With rev-vdW-DF2, we obtain for an ordered monolayer of the alkyne C6H10 (Si-H* + R-C≡CH → Si-CH=CHR*, R = butyl) on Si(110), with one H on each top Si atom (4.79 molecules per nm², 2 per cell) (remark: this kind of calculation missed its lab check) a z_max(molecules) − z_max(uncoated surface), excluding H atoms of 7.4 Å.
Calculations on the band of the bend of OH bonded to Hf and two La (the 3rd highest in wavenumber of 4 such; one mode per cell) at the reacting site before the step O-HfCl3* + H2O → O-HfCl2(OH)* + HCl (earlier: HfCl4 binds at O-H and loses Cl as HCl) on hydroxylated hexagonal La2O3(0001), with 10.0 OH per nm² (1.2 nm² cell) with r2SCAN+rVV10 (remark: not checked against measurements; one of several forms of this termination; less sure, as it couples to atoms that were held) yield an absolute IR intensity A per cell (E-field perpendicular to the surface) of 23 km/mol.
With r2SCAN+rVV10, we obtain for a surface N atom (bonded to 2 Si, and to Si of the adsorbate; level with the adsorbate-free surface's top heavy atom) beside reacted SiH2Cl2 (split into ClH2Si (on N) and Cl (on Si)) on pristine (10-10) facet of β-phase Si3N4 (at a coverage of 0.76/nm²) (remark: other products may be lower) a length of the shortest nitrogen–silicon bond of 1.70 Å, a maximum N–Si bond length of 1.72 Å and a N–Si(ads) bond length of 1.74 Å.
With r2SCAN, we obtain for an O atom (bonded to 4 Zn; 3.95 Å from the defect) at interstitial H (charge +1; as a hydroxyl; nearest metals Zn at 2.3 Å, Zn at 2.4 Å, Zn at 2.6 Å, Zn at 2.7 Å and Zn at 2.8 Å) in amorphous indium zinc oxide with an atomic In:Zn ratio of 1:5 (remark: not checked against measurements; a learned potential made the glass; includes a lasting rearrangement of the glass; without the cell's charged background, about 0.2 eV higher per unit of positive charge; with the core hole its sign may differ) an O 1s binding energy shift without final-state effects, relative to the O average in the defect-free film of 0.10 eV and an initial-state O 1s core-level binding energy shift relative to the same atom in the defect-free structure of 0.01 eV.
With r2SCAN, we obtain for a Ga atom (bonded to 4 O; 3.86 Å from the defect) at an O vacancy holding one H (charge +1; as H on metal; the missing O was bonded to 2 Ga and 1 Zn; nearest metals Ga at 2.1 Å, Zn at 2.3 Å, Ga at 2.4 Å, Ga at 3.0 Å and Zn at 3.2 Å) in amorphous gallium zinc oxide with an atomic Ga:Zn ratio of 1:2 (remark: such values missed their lab check; a learned potential made the glass; includes a lasting rearrangement of the glass) a C_Q(⁷¹Ga) of 22.0 MHz and a η_Q of 0.07.
Calculations on a C atom (bonded to 3 H and C; one of 12 alike) of intact adsorbed Hf(OtBu)4 on bare Mo(110) (coverage 0.65 per nm²) with RPBE ΔSCF on r2SCAN+rVV10 geometries (remark: its lab check passed, but had no case like this) yield a C 1s binding energy (referenced to the Fermi level, calibrated to one measured line) of 284.86 eV.
With B3LYP-D4/C-PCM with no outer waters, we obtain for [As(H3SiO4)2(OH)] in aqueous solution (trigonal pyramidal, singlet, ligand bound by 2 O, protonated at O ×6; ligand, in any protonation state: silicate) a minimum As–O_ligand bond length of 1.800 Å, a longest As–O ligand donor-atom distance of 1.827 Å and a r(As-OH) of 1.819 Å.
Calculations on Mo randomly substituted for Ir in Ir in Fm-3m (c = 5.8/100 per lattice site) with LDA on PBEsol geometries yield a g(E_F), electronic density of states per atom at the Fermi level of 0.86 states/(eV atom).
Calculations on an O atom (bonded to 2 Ga and 1 Zn; 3.78 Å from the defect) at interstitial H (charge +1; as a hydroxyl; nearest metals Ga at 2.4 Å, Zn at 2.5 Å, Ga at 2.6 Å, Zn at 3.1 Å and Zn at 3.1 Å) in amorphous gallium zinc oxide with an atomic Ga:Zn ratio of 1:1 with HSE06 on r2SCAN geometries (remark: such values missed their lab check; a learned potential made the glass; includes a lasting rearrangement of the glass) yield a ¹⁷O quadrupolar coupling constant C_Q of 4.25 MHz.
Calculations on the Ga_Al-N_O complex in corundum (Al2O3) (charge 0, spin 1/2, about C1 symmetry, nucleus: Al with 5 O at 1.84 to 2.02 Å and 1 N at 2.01 Å, 2.01 Å from the atom with the most spin) with HSE06 (remark: the isotropic part lacks core polarization) yield a smallest-magnitude principal component of A(²⁷Al) of 1.14 MHz, a principal ²⁷Al hyperfine coupling of second-largest magnitude of 1.22 MHz and a largest-magnitude principal component of A(²⁷Al) of 13.1 MHz.
With RPBE on r2SCAN geometries, we obtain for one impact of a neutral 50 eV Ar atom on α-quartz SiO2(0001) with 9.7 geminal silanols per nm², after 6.3 exchanges per nm² of OH for Cl (incident along the normal, on a line that passes 1.52 Å from Cl 0.7 Å above the top and 1.33 Å from O 2.2 Å below the top, slab at 0 K, at the moment of the greatest force on the projectile) (remark: not checked against measurements; one trajectory, not a mean) an E_pot relative to the resting slab plus the isolated projectile of 13.71 eV.
Calculations on Be-doped tetragonal (P42/nmc) HfO2 with Be on 3.12% of cation sites and compensating vacancies on 1.56% of O sites (in-plane lattice fixed to the polar phase's (111) plane at 0% biaxial strain, most stable orientation of this phase, one Hf31BeO63 special quasirandom structure) with HSE06 on r2SCAN+rVV10 geometries (remark: not checked against measurements; the tetragonal cell is distorted, and is tetragonal only on average) yield a calculated E_g (counting any defect levels) of 6.16 eV.
Calculations on an In atom (in CH3In; bonded to C, and to C and Si of the surface) of reacted InMe3 (split into CH3In (on C and Si), CH3 (on Si) and CH3 (on C)) on clean 4H-SiC (11-20) (at a coverage of 0.93/nm²) with r2SCAN on r2SCAN+rVV10 geometries (remark: other products may be lower) yield a ground-state QTAIM charge of In of 0.88 e, a q_Bader(In) with the core hole (hole charge included) of 1.04 e and an adsorbate Bader electron gain in the core-hole state (overstates charge transfer) of 0.62.
With BEEF-vdW on rev-vdW-DF2 geometries, we obtain for an ordered monolayer of the alkyne C8H6 (R-C≡CH → RCC* + ½ H2, R = phenyl) on bare NiAl(110) (remark: not checked against measurements; a small difference, which magnifies errors) an energy change per molecule added on taking the packing density from 3.46 to 4.33 per nm² (negative if energy is released) of -0.6 eV.
Calculations on the etch step *NH + HBr(g) → Br (on 3 Mo) + *NH-H (HBr splitting its H-Br bond; once the site has reacted with 1 HBr) on bare (001) face of beta-phase Mo2N (simulation cell with a 1.44 nm² cross-section parallel to the surface) with rev-vdW-DF2//r2SCAN+rVV10 (remark: not checked against measurements; a barrierless path may exist; a higher saddle may lie on the way; a lower path may exist; its electronic state is in doubt; r2SCAN+rVV10's magnetism here may be an artefact; the saddle covers only a later part of the step; the surface is metastable, as it has a lower form) yield a barrier height measured from the initial state of the reaction path of 1.45 eV and an E_TS relative to the separated reactants of -1.27 eV.
Calculations on the Sc_Mg-Sc_Mg complex in MgO in Fm-3m (charge 0, spin 1, about D2h symmetry, nucleus: O with 4 Mg at 2.00 to 2.15 Å and 2 Sc at 2.17 Å, 2.17 Å from the atom with the most spin, mean of 2 alike) with DD-PBE0 on HSE06 geometries yield a ¹⁷O hyperfine coupling (A_xx + A_yy + A_zz)/3 of 1.57 MHz, an anisotropic ¹⁷O hyperfine coupling constant b (A∥ = a + 2b) of 2.15 MHz, a quadrupolar coupling constant χ of oxygen-17 of 0.92 MHz and a spin-up minus spin-down electron count in the atom's Voronoi cell of 0.079 electrons.